Simulation summary

According to DFT-PBEsol, AlB₂P₂As (I4̄m2) (remark: doubtful) has an ε(0) of 11.

At the DFT (r2SCAN) level, Fe₂Zn₂OTe₃ (C222) (remark: doubtful: it relaxed to a cell whose proportions differ from the given one's by over 8%) shows a largest local spin magnetic moment μ_spin of 3.248 Bohr magnetons.

At the MEAM (force field) level, PdCu₄ (I4/m) (+1.5% strain applied along the [001] axis) shows a strain-induced change in total energy of 0.651 meV per atom and a uniaxial normal stress (compression negative) of 1.190 GPa.

At the DFT-PBEsol level, Ti₂VAu (P4₂/mmc) shows a ΔEf of -0.3 eV atom⁻¹.

At the DFT (r2SCAN) level, LT-TiPtGe shows a mean atomic volume of 18 Å³/atom.

At the DFT (r2SCAN) level, MgScPdSn (F4̄3m) shows a mean density of states in a window of roughly ±0.2 eV centred on EF of 0.379 states/eV per atom, a direction-averaged Drude plasma frequency of 4.986 eV and a ⟨ρλ⟩ (orientational average) of 14.82 10⁻¹⁶ Ω m².

At the SOGGA level, AuScTe₂ (I4̄2d) shows a mean atomic volume of 32 Å³/atom.

According to DFT (r2SCAN), SrTiSi₂O₇ (Cmcm) (-0.75% strain applied along the [001] axis) (remark: without LO-TO splitting) has an ω_max(Γ) of 1252 1/cm.